Calculated properties

* LaCoGe2 (space group Cmcm): r²SCAN rms atomic displacement of lanthanum per Cartesian direction at 0 K 0.035 Å, rms atomic displacement of cobalt per Cartesian direction at 0 K 0.044 Å, rms atomic displacement of germanium per Cartesian direction at 0 K 0.042 Å
* double perovskite Nd2MgIrO6: r²SCAN rms atomic displacement of neodymium per Cartesian direction at 0 K 0.033 Å, rms atomic displacement of magnesium per Cartesian direction at 0 K 0.047 Å, rms atomic displacement of iridium per Cartesian direction at 0 K 0.025 Å, rms atomic displacement of oxygen per Cartesian direction at 0 K 0.055 Å
* Ca3Sb2 (space group P-3m1, #164): r²SCAN+rVV10 rms atomic displacement of calcium per Cartesian direction at 0 K 0.058 Å, rms atomic displacement of antimony per Cartesian direction at 0 K 0.043 Å
* KLaFe(CN)6 (space group P-31c): r²SCAN rms atomic displacement of potassium per Cartesian direction at 0 K 0.070 Å, rms atomic displacement of lanthanum per Cartesian direction at 0 K 0.043 Å, rms atomic displacement of iron per Cartesian direction at 0 K 0.044 Å, rms atomic displacement of carbon per Cartesian direction at 0 K 0.066 Å, rms atomic displacement of nitrogen per Cartesian direction at 0 K 0.080 Å
* CsHgAsS3 (space group P21/c, #14): r²SCAN+rVV10 rms atomic displacement of cesium per Cartesian direction at 0 K 0.053 Å, rms atomic displacement of mercury per Cartesian direction at 0 K 0.045 Å, rms atomic displacement of arsenic per Cartesian direction at 0 K 0.047 Å, rms atomic displacement of sulfur per Cartesian direction at 0 K 0.060 Å
* BaSr(CO3)2 (space group C2/c, #15): r²SCAN rms atomic displacement of barium per Cartesian direction at 0 K 0.039 Å, rms atomic displacement of strontium per Cartesian direction at 0 K 0.041 Å, rms atomic displacement of carbon per Cartesian direction at 0 K 0.054 Å, rms atomic displacement of oxygen per Cartesian direction at 0 K 0.068 Å
* euclase (BeAlSiO4(OH)): r²SCAN rms atomic displacement of beryllium per Cartesian direction at 0 K 0.058 Å, rms atomic displacement of aluminum per Cartesian direction at 0 K 0.042 Å, rms atomic displacement of hydrogen per Cartesian direction at 0 K 0.140 Å, rms atomic displacement of silicon per Cartesian direction at 0 K 0.038 Å, rms atomic displacement of oxygen per Cartesian direction at 0 K 0.051 Å
* Ca6ZrSe8 (space group Fm-3m, #225): r²SCAN+rVV10 rms atomic displacement of calcium per Cartesian direction at 0 K 0.052 Å, rms atomic displacement of zirconium per Cartesian direction at 0 K 0.041 Å, rms atomic displacement of selenium per Cartesian direction at 0 K 0.043 Å
* Cu2ZnO4 (space group I41/amd, #141): r²SCAN rms atomic displacement of copper per Cartesian direction at 0 K 0.038 Å, rms atomic displacement of zinc per Cartesian direction at 0 K 0.043 Å, rms atomic displacement of oxygen per Cartesian direction at 0 K 0.055 Å
* MgGa2Te4 (space group I-4, #82): r²SCAN+rVV10 rms atomic displacement of magnesium per Cartesian direction at 0 K 0.063 Å, rms atomic displacement of gallium per Cartesian direction at 0 K 0.047 Å, rms atomic displacement of tellurium per Cartesian direction at 0 K 0.042 Å
* YZnF5 (space group C2/c, #15): r²SCAN rms atomic displacement of yttrium per Cartesian direction at 0 K 0.037 Å, rms atomic displacement of zinc per Cartesian direction at 0 K 0.041 Å, rms atomic displacement of fluorine per Cartesian direction at 0 K 0.070 Å
* monoclinic double perovskite Sr2InNbO6: r²SCAN rms atomic displacement of strontium per Cartesian direction at 0 K 0.042 Å, rms atomic displacement of indium per Cartesian direction at 0 K 0.031 Å, rms atomic displacement of niobium per Cartesian direction at 0 K 0.031 Å, rms atomic displacement of oxygen per Cartesian direction at 0 K 0.060 Å
* half-Heusler MgAuSn: r²SCAN rms atomic displacement of magnesium per Cartesian direction at 0 K 0.061 Å, rms atomic displacement of gold per Cartesian direction at 0 K 0.035 Å, rms atomic displacement of tin per Cartesian direction at 0 K 0.037 Å
* ilmenite-type LiAsO3: r²SCAN rms atomic displacement of lithium per Cartesian direction at 0 K 0.087 Å, rms atomic displacement of arsenic per Cartesian direction at 0 K 0.033 Å, rms atomic displacement of oxygen per Cartesian direction at 0 K 0.051 Å
* Sr2Rh5B4 (space group Fmmm, #69): r²SCAN rms atomic displacement of strontium per Cartesian direction at 0 K 0.040 Å, rms atomic displacement of rhodium per Cartesian direction at 0 K 0.033 Å, rms atomic displacement of boron per Cartesian direction at 0 K 0.061 Å
* tetragonal Cu3AsS4: r²SCAN rms atomic displacement of copper per Cartesian direction at 0 K 0.052 Å, rms atomic displacement of arsenic per Cartesian direction at 0 K 0.040 Å, rms atomic displacement of sulfur per Cartesian direction at 0 K 0.051 Å